| Formula | Space group | System | Functional | Remark | DOS near E_F (about ±0.4 eV) [states/eV per atom] |
|---|---|---|---|---|---|
| MgW | Cmmm, no. 65 | at a (010) biaxial strain of -1% | PBE | - | 0.549 |
| ordered TaTe₁.₅S₀.₅ | - | ultrathin sheet | revPBE | - | 0.649 |
| HfZr₂CN₂ | Immm, no. 71 | V(N)[0] center, 30-atom simulation cell | r2SCAN | - | 0.258 |
| NbMoS₂Se₂ | P3m1, no. 156 | V(Nb)[0] center, 24-atom simulation cell | GFN1-xTB (tight binding) | doubtful: it relaxed to a cell whose proportions differ from the given one's by over 8% | 0.478 |